First-principles data

- CH3CH(CH3)NCHCHNC(CH2)CH3(a) → CH3CH(CH3)NCHCHNC(CH)CH3(a) + H(a) on NiAl(110)-Al/Ni: harmonic transition-state theory on r2SCAN+rVV10//rev-vdW-DF2 (remark: the same calculation in rev-vdW-DF2 missed its lab check on barriers) log10 of the forward rate constant in s⁻¹ (200 °C) 8.5, log10 of the forward rate constant in s⁻¹ (300 °C) 9.3, log10 of the forward rate constant in s⁻¹ (400 °C) 9.9, log10 of the backward rate constant in s⁻¹ (300 °C, per site at unit coverages) 7.8, log10 of the reaction probability per collision from the gas (300 °C) 0.0
- 1,3-cyclohexadiene on the Rh(211) surface, chd: 1,3-cyclohexadiene: rev-vdW-DF2 (remark: this method missed its lab check) adsorption energy (negative if bound) -2.94 eV, formation energy (against CH4(g) and H2(g)) 3.61 eV
- amorphous In-Ga-Zn oxide (In:Ga:Zn = 1:1:2), O atom (neighbours Ga at 1.91 Å (which has 5 O), Zn at 2.08 Å (4 O), Zn at 2.09 Å (4 O), In at 2.21 Å (6 O); 2.25 Å from the defect) at an O vacancy (charge +2; the missing O was bonded to 1 In, 1 Ga and 2 Zn; nearest metals Zn at 1.7 Å, In at 2.3 Å, Ga at 2.5 Å, Zn at 3.1 Å and Zn at 3.3 Å): LAK with a full core hole on r2SCAN geometries (remark: such values missed their lab check; a learned potential made the glass; includes a lasting rearrangement of the glass) shift of the onset of the O K-edge absorption (relative to the same atom without the defect) 0.01 eV, shift of the centroid of the O K-edge absorption (relative to the same atom without the defect) -0.17 eV
- gas-phase ion-pair formation e⁻ + Ru(acac)(CO) → Ru(acac)⁻ + CO⁺ + e⁻, acac: acetylacetonato: PBE0-D3(BJ)//ωB97X-D3(BJ) (remark: not checked against measurements) thermochemical threshold energy at 0 K 15.95 eV
- α-quartz SiO2(0001) with 9.7 geminal silanols per nm², ordered monolayer of the silanetriol C12H12O3Si (O-H* + R-Si(OH)3 → O-Si(OH)2R* + H2O, R = biphenyl-4-yl), 4.87 molecules per nm², 2 per cell: r2SCAN+rVV10 on rev-vdW-DF2 geometries (remark: not checked against measurements; the silanes aren't cross-linked; includes a rearrangement of the surface) reaction energy per molecule (from the uncoated surface and the gas, negative if favourable) -0.99 eV
- SiO2/Si(001) (biaxial strain: 1.5%, compressive), Si atom (bonded to 4 Si at 2.35 to 2.43 Å; 0.5 Å into the Si from the interface) in a stack: HSE06 (remark: one small model of the interface) intrinsic-atomic-orbital (IAO) charge of Si (ground state) -0.19 e
- the gas-phase dissociative ionization e⁻ + YH2(OH) → YH2⁺ + OH + 2 e⁻: B2GP-PLYP-D3(BJ)//ωB97X-D3(BJ) (remark: not checked against measurements) thermochemical threshold energy at 0 K 11.83 eV
- Hf(NEt2)4 adsorbed on TiN(111), with a full layer of O in the places of the next N, and H on one O in three, molecular adsorption, coverage 0.62 nm⁻²: r2SCAN+rVV10 (remark: an idealized termination; at best metastable, as a reacted form is lower in r2SCAN+rVV10) shortest hydrogen bond (O-H···N, from the surface's H to the acceptor) 1.68 Å, largest change in Hf-N bond length on adsorption 0.113 Å, largest change in C-N bond length on adsorption 0.023 Å, largest change in C-C bond length on adsorption -0.012 Å
- amorphous InGaZnO4 surface at a coverage of 6.9 OH per nm², O atom (in C5H8InO3; bonded to H and In; accepting an H bond from O) of the adsorbed product of the step O-In(acac)2* + H2O → O-In(OH)(acac)* + Hacac (earlier: In(acac)3 binds at O-H and loses acac as Hacac), surface concentration Γ = 0.86 nm⁻²: r2SCAN ΔSCF on r2SCAN+rVV10 geometries (remark: its lab check passed, but had no case like this; one small patch, and a learned potential made the glass; the surface is metastable, as it has a lower form; the product may have lower forms) core-level O 1s binding energy (from the vacuum level of the adsorbate-free surface, calibrated to one measured line) 535.90 eV, core-level O 1s binding-energy shift (relative to the substrate's own line) 1.35 eV, initial-state part of the O 1s shift (relative to the substrate's own line) -0.18 eV, final-state (screening) part of the O 1s shift (relative to the substrate's own line) 1.53 eV
- cleavage of the Si–O bond in Si(CH3)(OH)2-OH, a molecular model of low-k organosilicate glass, by the F⁻ ion in water, plus 3 explicit H2O, etchant conc. 1 M, proceeding associatively: LC-ωPBE-D3(BJ)/SMD//B3LYP-D4 (remark: this method missed its lab check) Gibbs energy of the reactant complex relative to the separated reactants (25 °C) 10.4 kJ/mol, Gibbs energy of the first transition state relative to the separated reactants (Si-F forms, 25 °C) 64.1 kJ/mol, Gibbs energy of the intermediate relative to the separated reactants (adduct, 25 °C) 50.7 kJ/mol, Gibbs energy of the second transition state relative to the separated reactants (Si-O breaks and H transfer, 25 °C) 94.0 kJ/mol, Gibbs energy of the product complex relative to the separated reactants (25 °C) 39.6 kJ/mol
- anion dissociation (CCl3O⁻ → COCl2 + Cl⁻, gas phase), parent molecule: trichloromethoxy radical: ωB97M-V//ωB97X-D3(BJ) (remark: not checked against measurements) dissociation energy at 0 K 0.56 eV
- rutile-phase TiO2 containing 1 In and 1 Ta in place of Ti atoms per 8 formula units, minimum-energy configuration among those tried, relaxed to σ = 0, SG P1, ideal rutile axes a ≤ b, one domain, 0 K, constant strain: PBEsol (remark: the same calculation in r2SCAN+rVV10 missed its lab check; functionals give different space groups; the cell is polar, so this may be a frozen ferroelectric's response; undoped rutile TiO2 comes out much too soft) lowest principal static permittivity 110, middle principal static permittivity 126, highest principal static permittivity 253